Computed values

orthorhombic Cs2TeSe2 [Cmc21], neutral vacant Te site (Va_Te) / r2SCAN+rVV10 / change of the net moment by a vacancy: 0.00 μB
trigonal ZnRu2O6 [P321], neutral vacant O site (Va_O) / r2SCAN meta-GGA / change of the net moment by a vacancy: 0.24 μB
tetragonal RbSr2Nb3O10 [P4/mmm], neutral vacant O site (Va_O) / r2SCAN meta-GGA / change of the net moment by a vacancy: 0.08 μB
perovskite HoCrO3, neutral vacant O site (Va_O) / r2SCANh (remark: 4f moments left out) / change of the net moment by a vacancy: 0.00 μB
Sc6SeS5 [C2/m], neutral S vacancy / r2SCAN meta-GGA / change of the net moment by a vacancy: 0.00 μB
tetragonal Ag2BiSbSe4 [I-4m2], neutral vacant Bi site (Va_Bi) / r2SCAN+rVV10 / change of the net moment by a vacancy: 0.00 μB
monoclinic Sr4GeN4 [P21/c], neutral vacant N site (Va_N) / r2SCAN meta-GGA (remark: unsure) / change of the net moment by a vacancy: 0.00 μB
orthorhombic GaVO4 [Cmcm], neutral vacant vanadium site (Va_V) / r2SCAN+U / change of the net moment by a vacancy: 1 μB
orthorhombic ZnSiN2 [Pna21], neutral Zn vacancy / r2SCAN meta-GGA / change of the net moment by a vacancy: 2 μB
Zr3C2N [P-3m1], neutral N vacancy / r2SCAN meta-GGA / change of the net moment by a vacancy: 0.00 μB
rhombohedral MgSb2Te4 [R-3m], neutral vacant Te site (Va_Te) / r2SCAN+rVV10 / change of the net moment by a vacancy: 0.00 μB
BiAl2Se4 [P4/nnc], neutral Se vacancy / r2SCANh / change of the net moment by a vacancy: 0.00 μB
monoclinic Sn3WO6 [C2/c], neutral vacant O site (Va_O) / HSE06 hybrid DFT / change of the net moment by a vacancy: 0.00 μB
orthorhombic Na3CuO2 [Ibam], neutral vacant O site (Va_O) / r2SCAN meta-GGA / change of the net moment by a vacancy: 0.00 μB
Mn2Mo3O8 [P63mc], neutral O vacancy / r2SCAN meta-GGA / change of the net moment by a vacancy: 0.00 μB
double perovskite Sr2CaMoO6, neutral vacant Ca site (Va_Ca) / r2SCAN meta-GGA / change of the net moment by a vacancy: 0.00 μB
monoclinic Pb4Zr3TiO12 [Pm], neutral vacant Ti site (Va_Ti) / r2SCAN meta-GGA / change of the net moment by a vacancy: 0.00 μB
cubic MgAg2Zn [Fm-3m], neutral vacant Ag site (Va_Ag) / r2SCAN+rVV10 / change of the net moment by a vacancy: 0.00 μB
orthorhombic BaNd2CoO5 [Immm], neutral vacant O site (Va_O) / r2SCAN+U (remark: 4f moments left out) / change of the net moment by a vacancy: 0.00 μB
rhombohedral Bi2SnSe4 [R-3m], neutral vacant Se site (Va_Se) / r2SCAN meta-GGA / change of the net moment by a vacancy: 0.00 μB
tetragonal Ba3Hf2O7 [I4/mmm], neutral vacant O site (Va_O) / r2SCAN meta-GGA / change of the net moment by a vacancy: 0.00 μB
tetragonal Ti5Ir3 [P4/mmm], neutral vacant Ir site (Va_Ir) / r2SCAN meta-GGA / change of the net moment by a vacancy: 0.00 μB
orthorhombic CaAu2Ga [Pnma], neutral vacant Ga site (Va_Ga) / r2SCAN meta-GGA / change of the net moment by a vacancy: 0.00 μB
orthorhombic CsCdAuS2 [Cmme], neutral vacant Cd site (Va_Cd) / r2SCAN+rVV10 / change of the net moment by a vacancy: 0.00 μB